{"compound": "C7H14Br2O3", "space_group": "Pmn2_1", "method": "r2SCAN+rVV10", "hole mass (along c) [m_e]": 0.73}
{"compound": "Ba2Ir2Al3", "space_group": "C2/m", "method": "DFT (r2SCAN)", "absorption of a small sphere in water (400 to 700 nm) [μm²/μm³]": 21, "absorption of a small sphere in water (700 to 1350 nm) [μm²/μm³]": 6.4}
{"compound": "Mg3InBi", "space_group": "P-1", "method": "r2SCAN+rVV10", "electrons per atom (filled shells, In 5s)": 1.6, "band centre from the Fermi level (filled shells, In 5s) [eV]": -5.42, "electrons per atom (filled shells, In 5p)": 3.0, "band centre from the Fermi level (filled shells, In 5p) [eV]": -2.69, "electrons per atom (filled shells, Bi 6s)": 1.9, "band centre from the Fermi level (filled shells, Bi 6s) [eV]": -11.22}
{"compound": "KMgCo2Cl8", "space_group": "P-1", "method": "hybrid DFT (HSE06)", "sizes of the largest moments within atomic spheres (Co) [μB]": 2.72, "sizes of the largest moments within atomic spheres (Cl) [μB]": 0.21}
{"compound": "C4H6F4Li2N2O11S4", "space_group": "P-1", "method": "r2SCAN+rVV10", "mean Bader charge (Li) [e]": 0.92, "mean Bader charge (C) [e]": 0.77, "mean Bader charge (N) [e]": -1.76, "mean Bader charge (H) [e]": 0.09, "mean Bader charge (S) [e]": 3.92, "mean Bader charge (O) [e]": -1.34}
{"compound": "NiSeO3", "space_group": "Pnma", "method": "r2SCAN+U", "mean Bader charge (Ni) [e]": 1.37, "mean Bader charge (Se) [e]": 2.08, "mean Bader charge (O) [e]": -1.15}
{"compound": "FeCo4", "space_group": "R-3m", "method": "DFT (r2SCAN)", "states at the Fermi level [per eV per atom]": 0.71}
{"compound": "Rh2Cd5", "space_group": "Pbam", "method": "DFT (r2SCAN)", "bulk modulus [GPa]": 104}
{"compound": "Y4SbTe7", "space_group": "P-4m2", "method": "r2SCAN+rVV10", "volume [Å³ per atom]": 29}
{"compound": "Sr6PdCu", "space_group": "R-3", "method": "DFT (r2SCAN)", "site moments (Cu) [μB]": 0.03}
{"compound": "SrYGa3", "space_group": "Cmcm", "method": "DFT (r2SCAN)", "field gradient Vzz (Sr) [×10²¹ V/m²]": -0.60, "field gradient's asymmetry (Sr)": 0.43, "quadrupole coupling size (Sr) [MHz]": 4.39, "highest NQR line (Sr) [MHz]": 0.720, "field gradient Vzz (Y) [×10²¹ V/m²]": 1.27, "field gradient's asymmetry (Y)": 0.39}
{"compound": "Mg5Zn", "space_group": "Amm2", "method": "DFT (r2SCAN)", "absorption of a small sphere in water (400 to 700 nm) [μm²/μm³]": 4.2, "absorption of a small sphere in water (700 to 1350 nm) [μm²/μm³]": 1.1}
{"compound": "Na10Mn2O9", "space_group": "P-1", "method": "r2SCAN+U", "mean Bader basin volume (Na) [Å³]": 9.4, "mean Bader basin volume (Mn) [Å³]": 9.3, "mean Bader basin volume (O) [Å³]": 20.7}
{"compound": "ScHfZrIn", "space_group": "P4/nmm", "method": "DFT (r2SCAN)", "sizes of spin moments (with spin-orbit coupling, Sc) [μB]": 0.16}
{"compound": "RbNaLiBr3", "space_group": "C2/m", "method": "r2SCAN+SOC", "r2SCAN gap with the coupling [eV]": 4.71}
{"compound": "TiCoPdSn", "space_group": "I-4m2", "method": "DFT (r2SCAN)", "volume [Å³ per atom]": 15}
{"compound": "MgCoSi", "space_group": "Pnma", "method": "DFT (r2SCAN)", "colour CIELAB (L*)": 76, "colour CIELAB (a*)": -1, "colour CIELAB (b*)": -1, "colour CIELAB (C*)": 1}
{"compound": "Zr2Ni2Al", "space_group": "P4/mbm", "method": "DFT (r2SCAN)", "volume [Å³ per atom]": 16}
{"compound": "BaPbTeSe", "space_group": "P4/mmm", "method": "hybrid DFT (HSE06)", "computed least direct gap [eV]": 1.52, "computed band gap with spin-orbit coupling [eV]": 0.39, "computed least direct gap with spin-orbit coupling [eV]": 0.50}
{"compound": "MnGe(BO3)2", "space_group": "R-3", "method": "r2SCAN+U", "bulk modulus [GPa]": 168}
{"compound": "filled skutterudite GdFe4P12", "method": "DFT (r2SCAN)", "site moments (Gd) [μB]": 7.01, "site moments (Fe) [μB]": -0.17}
{"compound": "Sc8Ni2In", "space_group": "C2/m", "method": "DFT (r2SCAN)", "nearest neighbours (Sc–Ni) [Å]": 2.56, "nearest neighbours (Sc–In) [Å]": 3.13, "nearest neighbours (Sc–Sc) [Å]": 3.18}
{"compound": "HfTiV2Ge2", "space_group": "I4mm", "method": "DFT (r2SCAN)", "electrons per atom (filled shells, Ge 4s)": 1.3, "band centre from the Fermi level (filled shells, Ge 4s) [eV]": -9.33, "electrons per atom (filled shells, Ge 4p)": 3.2, "band centre from the Fermi level (filled shells, Ge 4p) [eV]": -3.21}
{"compound": "Co2IrGa3", "space_group": "P4/mmm", "method": "DFT (r2SCAN)", "electrons per atom (filled shells, Co 3d)": 8.0, "band centre from the Fermi level (filled shells, Co 3d) [eV]": -1.88, "electrons per atom (filled shells, Ir 5d)": 8.1, "band centre from the Fermi level (filled shells, Ir 5d) [eV]": -3.39, "electrons per atom (filled shells, Ga 4s)": 1.0, "band centre from the Fermi level (filled shells, Ga 4s) [eV]": -8.11}